Calculated properties

amorphous oxide of In and Zn in the atomic ratio 5:1, O atom (bonded to 3 In and 1 Zn at 2.07 to 2.42 Å), undefected host, quenched structure no. 1 by LAK on r²SCAN geometries (remark: such values missed their lab check; a learned potential made the glass) => nuclear quadrupole coupling constant C_Q of ¹⁷O 3.36 MHz
amorphous In-Ga-Zn oxide (In:Ga:Zn = 1:1:2), O atom (bonded to 2 In and 2 Zn; to 2 In and 1 Zn without the defect; 3.69 Å from the defect) at an O vacancy holding two H (charge +2; as one H on metal and a hydroxyl; the missing O was bonded to 2 In and 2 Zn; nearest metals In at 2.0 Å, Zn at 2.5 Å, In at 2.8 Å, Zn at 3.1 Å and Zn at 3.5 Å) by LAK on r²SCAN geometries (remark: such values missed their lab check; a learned potential made the glass) => nuclear quadrupole coupling constant C_Q of ¹⁷O 2.33 MHz
amorphous InGaZnO4 (cooled at 270 K/ps), O atom (bonded to 1 Ga and 3 Zn; 3.45 Å from the defect) at interstitial H (charge +1; as a hydroxyl; nearest metals In at 2.5 Å, Zn at 2.5 Å, Zn at 2.7 Å, Zn at 2.7 Å and In at 2.7 Å) by r2SCAN (remark: such values missed their lab check; a learned potential made the glass) => nuclear quadrupole coupling constant C_Q of ¹⁷O -2.90 MHz, electric field gradient asymmetry parameter 0.28
non-crystalline In–Ga–Zn oxide with [In]:[Ga]:[Zn] = 3:2:1, O atom (bonded to 2 In and 1 Ga; 2.70 Å from the defect) at an O vacancy (charge 0; the missing O was bonded to 2 In and 1 Ga; nearest metals In at 1.8 Å, In at 2.3 Å, Ga at 2.6 Å, Ga at 3.0 Å and Ga at 3.3 Å) by HSE06 on r²SCAN geometries (remark: such values missed their lab check; a learned potential made the glass; it may ionize in a larger cell) => nuclear quadrupole coupling constant C_Q of ¹⁷O 6.80 MHz
non-crystalline In–Ga–Zn oxide with [In]:[Ga]:[Zn] = 1:1:4, O atom (bonded to 2 Ga and 1 Zn at 1.83 to 1.96 Å), undefected host, quenched structure no. 2 by r2SCAN (remark: such values missed their lab check; a learned potential made the glass) => nuclear quadrupole coupling constant C_Q of ¹⁷O 4.89 MHz, electric field gradient asymmetry parameter 0.31
non-crystalline In–Ga–Zn oxide with [In]:[Ga]:[Zn] = 1:2:1, O atom (bonded to 2 In and 2 Ga at 1.88 to 2.41 Å), undefected host, quenched structure no. 2 by HSE06 on r²SCAN geometries (remark: such values missed their lab check; a learned potential made the glass) => nuclear quadrupole coupling constant C_Q of ¹⁷O 3.53 MHz
amorphous In-Ga-Zn oxide (In:Ga:Zn = 4:2:3), O atom (bonded to 1 In and 2 Zn; 3.96 Å from the defect) at an O vacancy (charge 0; the missing O was bonded to 1 In, 1 Ga and 1 Zn; nearest metals Ga at 1.6 Å, Zn at 1.7 Å, In at 2.3 Å, In at 3.0 Å and Zn at 3.1 Å) by LAK on r²SCAN geometries (remark: such values missed their lab check; a learned potential made the glass) => nuclear quadrupole coupling constant C_Q of ¹⁷O -2.99 MHz
amorphous In-Zn oxide (In:Zn = 1:3), O atom (bonded to 1 In and 3 Zn; to 1 In and 4 Zn without the defect; 2.60 Å from the defect) at interstitial H (charge -1; as H on metal; nearest metals Zn at 1.6 Å, Zn at 1.7 Å, Zn at 2.6 Å, Zn at 2.6 Å and Zn at 2.8 Å) by LAK on r²SCAN geometries (remark: such values missed their lab check; a learned potential made the glass; usually not the lowest form at this charge; includes a lasting rearrangement of the glass) => nuclear quadrupole coupling constant C_Q of ¹⁷O 2.02 MHz
non-crystalline In–Ga–Zn oxide with [In]:[Ga]:[Zn] = 2:1:1, O atom (bonded to 2 In and 1 Ga; 3.90 Å from the defect) at interstitial H (charge -1; as a hydroxyl; nearest metals Ga at 2.4 Å, In at 2.7 Å, In at 2.7 Å, In at 2.8 Å and In at 2.8 Å) by r2SCAN (remark: such values missed their lab check; a learned potential made the glass; metals trap two of the electrons, and in HSE06 such forms are almost never as stable as charge +1) => nuclear quadrupole coupling constant C_Q of ¹⁷O 4.41 MHz, electric field gradient asymmetry parameter 0.67
non-crystalline In–Ga–Zn oxide with [In]:[Ga]:[Zn] = 4:1:1, O atom (bonded to 2 In, 1 Ga and 1 Zn at 1.98 to 2.21 Å), undefected host, quenched structure no. 4 by HSE06 on r²SCAN geometries (remark: such values missed their lab check; a learned potential made the glass) => nuclear quadrupole coupling constant C_Q of ¹⁷O -2.69 MHz
non-crystalline In–Ga–Zn oxide with [In]:[Ga]:[Zn] = 1:3:6, O atom (bonded to 2 Ga and 1 Zn at 1.86 to 1.99 Å), undefected host, quenched structure no. 3 by r2SCAN (remark: such values missed their lab check; a learned potential made the glass) => nuclear quadrupole coupling constant C_Q of ¹⁷O 5.64 MHz, electric field gradient asymmetry parameter 0.26
non-crystalline In–Ga–Zn oxide with [In]:[Ga]:[Zn] = 1:3:2, O atom (bonded to 2 Ga and 1 Zn at 1.82 to 1.97 Å) (the higher in coupling of 2 such), undefected host, quenched structure no. 5 by r2SCAN (remark: such values missed their lab check; a learned potential made the glass) => nuclear quadrupole coupling constant C_Q of ¹⁷O 5.99 MHz, electric field gradient asymmetry parameter 0.53
amorphous oxide of In and Ga in the atomic ratio 3:1, O atom (bonded to 3 In at 2.02 to 2.09 Å), undefected host, quenched structure no. 1 by LAK on r²SCAN geometries (remark: such values missed their lab check; a learned potential made the glass) => nuclear quadrupole coupling constant C_Q of ¹⁷O 4.05 MHz
non-crystalline In–Ga–Zn oxide with [In]:[Ga]:[Zn] = 2:2:1, O atom (bonded to 1 In and 3 Ga at 1.90 to 2.29 Å), undefected host, quenched structure no. 5 by LAK on r²SCAN geometries (remark: such values missed their lab check; a learned potential made the glass) => nuclear quadrupole coupling constant C_Q of ¹⁷O -1.37 MHz
amorphous oxide of In and Ga in the atomic ratio 1:1, O atom (bonded to 2 In and 1 Ga; to 2 In and 2 Ga without the defect; 3.91 Å from the defect) at interstitial H (charge +1; as a hydroxyl; nearest metals In at 2.7 Å, In at 2.7 Å, Ga at 2.8 Å, In at 2.8 Å and In at 2.9 Å) by LAK on r²SCAN geometries (remark: such values missed their lab check; a learned potential made the glass; includes a lasting rearrangement of the glass) => nuclear quadrupole coupling constant C_Q of ¹⁷O 4.66 MHz
amorphous oxide of In and Zn in the atomic ratio 1:5, O atom (bonded to 4 Zn; 3.93 Å from the defect) at interstitial H (charge +1; as a hydroxyl; nearest metals Zn at 2.5 Å, Zn at 2.5 Å, Zn at 2.6 Å, Zn at 2.7 Å and Zn at 2.8 Å) by HSE06 on r²SCAN geometries (remark: such values missed their lab check; a learned potential made the glass; includes a lasting rearrangement of the glass) => nuclear quadrupole coupling constant C_Q of ¹⁷O 2.58 MHz
amorphous oxide of In and Ga in the atomic ratio 1:2, O atom (neighbours Ga at 1.88 Å (which has 5 O), Ga at 2.02 Å (6 O), In at 2.17 Å (6 O), In at 2.33 Å (6 O); 2.68 Å from the defect) at an O vacancy (charge +2; the missing O was bonded to 1 In and 2 Ga; nearest metals Ga at 2.1 Å, In at 2.1 Å, Ga at 2.2 Å, Ga at 2.6 Å and Ga at 3.4 Å) by LAK on r²SCAN geometries (remark: such values missed their lab check; a learned potential made the glass; includes a lasting rearrangement of the glass) => nuclear quadrupole coupling constant C_Q of ¹⁷O 0.66 MHz, electric field gradient asymmetry parameter 0.20